First-principles data

F adatom on a bare IrO2(110) slab, adsorbate density 0.83 nm^-2
functional: rev-vdW-DF2
remark: the thin slab distorts
shortest bond from adsorbate F to surface Ir: 1.91 angstrom

XeF2 adsorbed on the bare (111) facet of Ir, coverage 0.98 per nm², reacted: split into Xe (on Ir) and 2 × F (on Ir), 2 Xe-F bonds opened
functional: vdW-DF2
shortest bond from adsorbate F to surface Ir: 1.99 angstrom